| formula | symmetry | method | remark | result |
|---|---|---|---|---|
| iridarsenite (iridium diarsenide) | - | PBEsol | - | Hill-averaged shear modulus GH 104.8 GPa; Young's modulus E in the Hill approximation 261.1 GPa; Poisson's ratio (Hill) 0.245; longitudinal wave speed cL in a polycrystal 5.353 km/s; vt (polycrystal) 3.110 km/s |
| ordered MgMnSn0.75Ge0.25 | I4mm | PBEsol | - | theoretical Eg 0.00 eV |
| Rb2LaScS4 | P-3m1 | PBEsol | doubtful | hole conductivity effective mass (directional harmonic mean) 2.019 m_e |
| Ti2TaZn | P4/mmm | PBEsol | - | volume per atom 16.0 A^3/atom |